DFT results

| crystal | symmetry | system | theory | theoretical band gap [eV] |
|---|---|---|---|---|
| AgCuAl2Se4 | I-4 | at 4 GPa | DFT-HSE06 | 2.5 |